{"formula": "(101) Hf2Cu2Ga surface", "sg": "P4/mbm", "case": "13.2 Å slab", "xc": "PBEsol", "computed Eg [eV]": 0.00}
{"formula": "(101) VWSn surface", "sg": "I4/mmm", "case": "12.5 Å slab", "xc": "AM05", "computed Eg [eV]": 0.00}
{"formula": "YPt4Ge", "sg": "Pmma", "case": "(001) surface, 20.5 Å film", "xc": "HISS", "computed Eg [eV]": 0.00}
{"formula": "SnZn3S4", "sg": "P-43m", "xc": "GW (G0W0@r2SCAN)", "computed Eg [eV]": 1.32}